When Zn substituting for Mg in MgNbGa2 (P4/mmm) (1 in 8) is calculated with r²SCAN, the a is 4.097 angstrom, the lattice constant c is 3.889 angstrom, the mean distance between the dopant and its 12 nearest neighbours is 2.814 angstrom and the ΔV/V (per-atom volumes) is -0.815 %.
We ran GGA-PBEsol on neutral antisite Se on the Ge sublattice in stannite-type MnCu2GeSe4 (32 atoms/cell) and found that its electronic DOS in a window of about ±0.4 eV centered on the Fermi energy is 0.304 states/eV per atom, its spin polarization around the Fermi energy is 11.19 %, its total magnetic moment per cell is 17.73 μ_B and its highest spin magnetic moment among all atomic sites is 3.960 μ_B.
When La2AsSe (P4/mmm) is calculated with r²SCAN, the formation enthalpy is -2.1 eV/atom.
When AgCuBaO2 (C2/c) is calculated with r²SCAN, the average distance from Ag to its 2 nearest neighbors is 2.097 angstrom and the average distance from Cu to its 2 nearest neighbors is 1.822 angstrom.
We ran GGA-PBEsol on SnPb5S4Se2 (P-3m1) and found that its formation enthalpy is -0.5 eV/atom.
We ran GGA-PBEsol on the (100) surface of Sn3FeLa (I4mm) (7.0 Å thick film) and found that its work function is 4.0 eV.
We ran LDA on the neutral Ge vacancy (site 2 of 2) in Zn2KRb3Ge2 (Pm) (32-atom supercell, referenced to the pure elements) (remark: doubtful: it includes the strain energy of another functional's geometry) and found that its formation energy is 1.8 eV.
When a (100)-oriented slab of IrY2Si2 (slab thickness of about 13 Å, indexed in the ordered cell, Y atoms nearest the surface replaced with La) is calculated with HISS+SOC, the theoretical E_gap is 0.0 eV.
When the neutral Zn vacancy in InZn2Pt9 (P4/mmm) (24 atoms/cell) is calculated with r²SCAN, the electronic DOS in a window of about ±0.4 eV centered on the Fermi energy is 0.760 states/eV per atom.
We ran r²SCAN on the (100) surface of TiLaGe (P4/nmm) (6.2 Å thick film) (remark: doubtful: it includes the strain energy of another functional's geometry) and found that its specific surface energy is 1.3 J m⁻².
When Ga substituting for Si in La3Pd2Si2N3 (I4/mmm) (1 in 10) is calculated with HSE, the electronic DOS in a window of about ±0.4 eV centered on the Fermi energy is 0.265 states/eV per atom.
When the neutral Br vacancy in RuCs2Cl5Br (I4mm) (36-atom supercell, referenced to the pure elements) is calculated with WC, the formation energy is 1.6 eV.